When the dissociation of adsorbed CH3CHCH into adsorbed CH2CHCH and H on the Al/Ni-terminated NiAl(110) surface is calculated with RPBE//rev-vdW-DF2 (remark: not checked against measurements), the reaction energy (each species adsorbed separately) is 0.50 eV.
We ran RPBE//rev-vdW-DF2 on the reaction H2* + F* → HF* + H* on W(110) (remark: not checked against measurements) and found that its reaction energy (each species adsorbed separately) is 0.43 eV.
When the dissociation of adsorbed AlH(N(CH3)3) into adsorbed AlH and adsorbed N(CH3)3 on Ir(111) is calculated with rev-vdW-DF2 (remark: this method puts whole depositions too far uphill; a bond is so stretched that an adsorbate may be little more than its pieces), the reaction energy (each species adsorbed separately) is 0.46 eV.
When the reaction NH2* + Si(nBu)(OH)3 → C4H11O3Si* + NH3 (Si(nBu)(OH)3 = butyltrihydroxysilane) on amorphous Si3N4 with 4.3 NH2 and 4.3 NH per nm² (1.16 nm² cell) is calculated with r2SCAN+rVV10 (remark: not checked against measurements; its edge-sharing tetrahedra may be unusually reactive; one patch of a glass that a learned potential made; the slab has a lower form), the reaction energy (from the separated reactants to the adsorbed products) is -1.76 eV, the reaction energy (from the separated reactants to the separated products) is -1.34 eV and the desorption energy of the gaseous product is 0.42 eV.